First-principles data

HfGeSi4N8 (space group Pm)
functional: DFT (LDA)
theoretical band-gap energy: 2.87 eV

monoclinic sodium hydroxide(010) slab, thickness t = 5.1 Å
functional: HSE06@PBE
theoretical band-gap energy: 4.08 eV

PbSi9(11-20) slab (space group #160), thickness t = 7.9 Å
functional: DFT (r2SCAN)
theoretical band-gap energy: 0.00 eV

OsSe2 (space group Pnnm)
functional: HSE06@PBE
theoretical band-gap energy: 0.93 eV

SrCaTiMnO6 (space group Pmmm)
functional: WC
theoretical band-gap energy: 0.21 eV

TaWS2Se2 (space group #6)
functional: r2SCAN+rVV10
theoretical band-gap energy: 0.00 eV

NiSnO2, atomically thin sheet
functional: DFT (PBE)
remark: doubtful: the gap is so narrow that the bands may be crossed or inverted
theoretical band-gap energy: 0.12 eV

c-boron arsenide(110) slab, thickness t = 6.8 Å
functional: PBE0@PBE
theoretical band-gap energy: 1.85 eV
experimental value: BAs (cubic, F-43m): band gap = 2.1 eV (single crystal, (110) face, approximate, interior of cleaved surface, p-type, possible tip-induced band bending, scanning tunnelling spectroscopy)

rock-salt yttrium nitride(001) slab, thickness t = 9.8 Å
functional: HSE06@PBE
theoretical band-gap energy: 1.40 eV
experimental value: bulk YN (Fm-3m): band gap = 1.5 eV

fcc cobalt(111) slab, thickness t = 8.1 Å
functional: DFT (PBEsol)
theoretical band-gap energy: 0.00 eV
experimental value: bulk Co (A1, Fm-3m): band gap = 0 eV (metallic, no gap)

WHfO4(100) slab (space group #31), thickness t = 9.1 Å
functional: DFT (PBE)
theoretical band-gap energy: 0.00 eV

zinc fluoride (ZnF2), (001) slab, t ≈ 8 Å, outermost Zn atoms replaced with Cd
functional: HSE06@PBE
theoretical band-gap energy: 5.28 eV